Computed values

ordered W₀.₅Mo₀.₅Te₂ (No. 187) by DFT (LDA) -> bulk modulus B 45 GPa
cubic perovskite CsCdCl₃ by DFT-PBE -> bulk modulus B 30 GPa
CaZnTi2O6 (P4/mmm) by rigid-ion Morse (force field) -> bulk modulus B 171 GPa
Y₃In₂N₅ (No. 166) by PET-OMat-S (machine-learned potential) -> bulk modulus B 152 GPa
LiIrIn₂ (No. 225) by vdW-DF-cx -> bulk modulus B 112 GPa
NaCl-type CuO by PBE+D3(BJ) -> bulk modulus B 194 GPa
In₃La (No. 221) by DFT-r2SCAN -> bulk modulus B 55 GPa
BaNb₂Ta₂O₁₁ (No. 166) by PET-OMat-S+D3(BJ) (machine-learned potential) -> bulk modulus B 85 GPa
SnSi₅ (No. 156) by PET-OMAD-S (machine-learned potential) -> bulk modulus B 76 GPa
Ga₂AlSb₃ (No. 156) by DFT-PBE -> bulk modulus B 44 GPa
AgAl₂NbCo₈ (No. 156) by PET-OMat-S (machine-learned potential) -> bulk modulus B 159 GPa
RuCuCo (No. 44) by PET-OMat-S (machine-learned potential) -> bulk modulus B 175 GPa
MgO (P42/mnm), on the lattice of ZnO by DFT (LDA) -> bulk modulus B 126 GPa; vs experimental value: unstrained MgO (periclase, Fm-3m): bulk modulus 160 GPa (isothermal)
La₂Au₄CdGe (No. 166) by SevenNet-l3i5 (machine-learned potential) (remark: doubtful: it relaxed to a cell whose proportions differ from the given one's by over 8%) -> bulk modulus B 75 GPa
cubic SrTiO₃ (No. 221) by r2SCAN+rVV10 -> bulk modulus B 194 GPa; vs experimental value: bulk modulus 174.2 GPa (cubic perovskite, calculated from measured elastic constants)
Mg₂C₂O₃S₃ (No. 5) by DFT-PBE -> bulk modulus B 35 GPa
alpha-cristobalite SiO₂ (No. 92) by DFT-PBEsol -> bulk modulus B 22 GPa; vs experimental value: bulk modulus 16.4 GPa (α-cristobalite, 298 K, adiabatic, Voigt-Reuss-Hill average)
Al₈C₅ (No. 166) by SevenNet-l3i5 (machine-learned potential) -> bulk modulus B 125 GPa
HfTiVN₃ (No. 107) by MACE-MPA-0 (machine-learned potential) -> bulk modulus B 254 GPa
ReO3-type WO₃ by DFT-r2SCAN -> bulk modulus B 256 GPa; vs experimental value: WO3 (P21/c): bulk modulus 27 GPa
B20 CoGe (P213) by DFT-PBEsol -> bulk modulus B 185 GPa
Ce₂Ru₃Pt₃B₄ (No. 191) by PET-OMat-S (machine-learned potential) -> bulk modulus B 206 GPa
ordered CdS₀.₇₅Te₀.₂₅ (No. 156) by Stillinger-Weber (force field) -> bulk modulus B 56 GPa
R8 Si (No. 148) by Tersoff (force field) -> bulk modulus B 91 GPa; vs experimental value: bulk modulus 108 GPa (Si-XII (r8), pressure derivative fixed at 5, compression)
La₂Sc₂PbSi (No. 107) by PET-OMAD-S (machine-learned potential) -> bulk modulus B 58 GPa
KBiO₂ (No. 166) by DFT-PBE -> bulk modulus B 67 GPa
AuBiO₂ (No. 99) by PBE+D3(BJ) -> bulk modulus B 68 GPa
zinc-blende CdSe by DFT (LDA) -> bulk modulus B 58 GPa; vs experimental value: CdSe (P63mc): bulk modulus 55 GPa
ordered SnTe₀.₅S₀.₅ (No. 123), in the Pb₂TeS lattice by DFT-r2SCAN -> bulk modulus B 35 GPa
4H-Ge, P63/mmc before relaxation by Tersoff (force field) -> bulk modulus B 76 GPa; vs experimental value: Ge (diamond, Fd-3m): bulk modulus 75 GPa (300 K)
ordered Sn₀.₃Ge₀.₆Si₀.₁ (No. 160) by MACE-MPA-0 (machine-learned potential) -> bulk modulus B 60 GPa
ZrTi₂PdSi₄ (No. 6) by PET-OMat-S (machine-learned potential) -> bulk modulus B 134 GPa